Sb₄O₅Br₂ (No. 14), neutral missing Sb atom (V_Sb) (3-fold site), 44-atom supercell, elemental reference states; DFT (PBEsol); ΔEf 4.20 eV
BaIrNiZn (112̄0) surface (No. 160), 4.3 Å thick; r²SCAN+rVV10; vacuum work function 3.54 eV